Relaxed structures from a DFT study of Al(CH3)2Cl adsorbed on Al/Sc-terminated Al3Sc(111) precovered with 10.3 Sc per nm²

They can include metastable forms and reference structures, such as a clean host or a free molecule. Learned potentials proposed many of the starting structures, and made any amorphous part.

A slab (Al49C2ClH6Sc28), relaxed in rev-vdW-DF2 with the first 32 atoms held:
86
Lattice="11.5808 0 0 -5.7904 10.0292 0 0 0 27.5" pbc="T T F"
Sc 0 0 6
Al 2.895 0 6
Sc 5.79 0 6
Al 8.686 0 6
Al -1.448 2.507 6
Al 1.448 2.507 6
Al 4.343 2.507 6
Al 7.238 2.507 6
Sc -2.895 5.015 6
Al 0 5.015 6
Sc 2.895 5.015 6
Al 5.79 5.015 6
Al -4.343 7.522 6
Al -1.448 7.522 6
Al 1.448 7.522 6
Al 4.343 7.522 6
Al 1.448 0.836 8.364
Al 4.343 0.836 8.364
Al 7.238 0.836 8.364
Al 10.133 0.836 8.364
Sc 0 3.343 8.364
Al 2.895 3.343 8.364
Sc 5.79 3.343 8.364
Al 8.686 3.343 8.364
Al -1.448 5.85 8.364
Al 1.448 5.85 8.364
Al 4.343 5.85 8.364
Al 7.238 5.85 8.364
Sc -2.895 8.358 8.364
Al 0 8.358 8.364
Sc 2.895 8.358 8.364
Al 5.79 8.358 8.364
Sc 2.891 1.675 10.716
Sc 8.679 1.675 10.742
Al 1.434 4.177 10.74
Al 4.345 4.178 10.74
Sc -0.002 6.688 10.714
Al 2.89 6.698 10.74
Sc 5.784 6.688 10.716
Al 0.003 1.654 10.756
Al 5.776 1.655 10.757
Al -1.469 4.204 10.757
Al 7.247 4.202 10.762
Al -2.899 6.682 10.797
Al -4.353 9.198 10.787
Al -1.449 9.196 10.792
Al 1.417 9.2 10.752
Al 4.361 9.2 10.756
Al -1.344 2.579 12.991
Al 7.119 2.576 12.991
Al 2.885 9.907 12.988
Al 1.423 2.541 13.075
Al 4.352 2.546 13.08
Al 0.009 4.988 13.084
Sc 2.884 5.021 13.071
Al 5.76 4.985 13.084
Al -4.316 7.548 13.1
Al -1.488 7.545 13.099
Al 1.475 7.528 13.082
Al 4.299 7.527 13.077
Al -2.905 9.991 13.097
Sc 5.79 0.016 13.317
Sc 11.558 0.013 13.321
Sc 8.672 5.005 13.355
Sc 8.68 1.677 15.077
Sc 2.888 1.667 15.421
Sc -0.022 3.32 15.437
Sc 5.807 3.32 15.442
Sc -0.008 6.693 15.428
Sc 5.787 6.695 15.422
Sc -2.899 8.363 15.448
Sc 2.894 8.399 15.434
Sc 2.889 5.027 16.046
Sc 6.324 0.276 16.594
Sc 11.038 0.288 16.604
Sc 8.69 4.343 16.658
Al 8.676 1.397 17.781
H 6.024 1.112 18.748
H 1.014 9.502 18.736
H 4.76 9.508 18.742
C 7.001 0.571 18.797
C 10.349 0.577 18.804
H -0.257 1.122 18.759
Cl 8.673 3.545 18.997
H 7.343 0.734 19.831
H 10.002 0.738 19.836

A slab (Al49C2ClH6Sc28, net moment 0.3 μB), relaxed in rev-vdW-DF2 with the first 32 atoms held:
86
Lattice="11.5808 0 0 -5.7904 10.0292 0 0 0 27.5" pbc="T T F"
Sc 0 0 6
Al 2.895 0 6
Sc 5.79 0 6
Al 8.686 0 6
Al -1.448 2.507 6
Al 1.448 2.507 6
Al 4.343 2.507 6
Al 7.238 2.507 6
Sc -2.895 5.015 6
Al 0 5.015 6
Sc 2.895 5.015 6
Al 5.79 5.015 6
Al -4.343 7.522 6
Al -1.448 7.522 6
Al 1.448 7.522 6
Al 4.343 7.522 6
Al 1.448 0.836 8.364
Al 4.343 0.836 8.364
Al 7.238 0.836 8.364
Al 10.133 0.836 8.364
Sc 0 3.343 8.364
Al 2.895 3.343 8.364
Sc 5.79 3.343 8.364
Al 8.686 3.343 8.364
Al -1.448 5.85 8.364
Al 1.448 5.85 8.364
Al 4.343 5.85 8.364
Al 7.238 5.85 8.364
Sc -2.895 8.358 8.364
Al 0 8.358 8.364
Sc 2.895 8.358 8.364
Al 5.79 8.358 8.364
Sc 2.887 1.684 10.723
Sc 8.68 1.681 10.727
Al 1.43 4.169 10.745
Al 4.341 4.173 10.737
Al -2.899 6.677 10.733
Sc 0.012 6.685 10.718
Sc 5.772 6.678 10.715
Al -1.432 9.208 10.747
Al -0.01 1.655 10.793
Al 5.786 1.661 10.765
Al -1.455 4.183 10.757
Al 7.235 4.183 10.752
Al 2.892 6.71 10.761
Al -4.38 9.211 10.755
Al 1.441 9.206 10.774
Al 4.35 9.208 10.792
Al -4.33 7.54 13
Al -1.46 7.533 13.006
Al -2.902 9.987 13.002
Al 1.392 2.532 13.103
Al 4.384 2.538 13.082
Al 7.179 2.55 13.07
Al -1.411 2.554 13.088
Al -0.006 4.989 13.098
Sc 2.878 4.989 13.071
Al 5.766 4.97 13.086
Al 1.505 7.541 13.128
Al 4.283 7.524 13.108
Al 2.887 9.992 13.083
Sc 8.668 5.033 13.153
Sc 5.781 0.006 13.255
Sc 5.778 10.028 13.417
Sc -2.89 8.327 15.24
Sc 2.928 1.578 15.386
Sc 8.653 1.704 15.38
Sc 5.845 6.724 15.406
Sc -0.04 6.753 15.444
Sc 5.804 3.345 15.465
Sc -0.036 3.374 15.466
Sc 2.967 8.477 15.489
Sc 2.944 5.292 15.986
Sc -2.886 5.164 16.181
Sc -0.244 9.966 16.473
Sc -5.261 9.825 16.672
Cl 1.271 2.281 17.346
Al -2.637 9.256 17.756
H 5.253 0.973 18.561
H 0.049 9.29 18.671
C -0.86 9.941 18.708
H -5.2 9.292 18.953
C -4.123 9.493 19.153
H 1.722 0.426 19.686
H -1.19 9.893 19.757
H -3.878 8.694 19.876
